Simulation summary

Task: estimate the r2SCAN result for antiperovskite Sc3InC (remark: doubtful).
Answer: density of states within about 0.2 eV of the Fermi level 0.102 states/eV per atom

Task: estimate the rev-vdW-DF2 result for ReMoO6 (rhenium molybdenum oxide) (P4/mmm, No. 123) (-2% strain applied along the [100] axis).
Answer: density of states within about 0.2 eV of the Fermi level 0.153 states/eV per atom

Q: What does PET-MAD-S 1.6 (machine-learned potential) give for SnPbSe2 (tin lead selenide) (R-3m, No. 166)?
A: The lowest optical phonon at the zone centre (negative if imaginary) is 20.93 cm⁻¹.

Task: estimate the PBE result for Pb4Zn2SeTe5 (Pm, No. 6) (under biaxial strain of -2.4% in the (010) plane) (remark: doubtful).
Answer: mean electron mass 0.38 m_e

Q: What does SevenNet-l3i5 (machine-learned potential) give for the Mn-Co-Pt-Ni compound MnCoPt3Ni3 (P4mm, No. 99)?
A: The energy of formation is -0.07 eV/atom.

Task: estimate the PET-OMat-S (machine-learned potential) result for AgFeC2O6 (R-3, No. 148) (-1% strain applied along the [0001] axis) (remark: not the ground state).
Answer: volume 11.3 Å³/atom

Q: What does GFN1-xTB (tight binding) give for AlB3N2P2 (P3m1) (+2.4% biaxial strain in the (0001) plane, other dimensions held)?
A: The density of states within about 0.2 eV of the Fermi level is 0.185 states/eV per atom, the energy relative to the unstrained cell is 22.12 meV/atom and the mean in-plane stress, positive in tension is 12.35 GPa.

Task: estimate the SevenNet-0 (machine-learned potential) result for Tl2ClBr (P4/mmm, No. 123) (remark: without LO-TO splitting).
Answer: top optical phonon 55 cm-1

Task: estimate the HSE06 result for TiSiO4 (Cmmm, No. 65) (+4.5% strain applied along the [001] axis).
Answer: theoretical smallest direct gap 2.722 eV

Q: What does PBEsol give for the W-Mo compound WMo (Cmmm, No. 65) (under biaxial strain of +1% in the (100) plane) (remark: without LO-TO splitting)?
A: The top optical phonon is 240 cm-1.

Task: estimate the PW91 result for the Li-Zr-Pt compound LiZrPt2 (Fm-3m, No. 225) (at p = 6 GPa).
Answer: density of states within about 0.2 eV of the Fermi level 0.471 states/eV per atom and mean Fermi velocity 7.510 10⁵ m/s

Task: estimate the SevenNet-0 (machine-learned potential) result for CsPbF3 (cesium lead fluoride) (Amm2, No. 38).
Answer: energy relative to the Pm-3m structure -6.12 meV/atom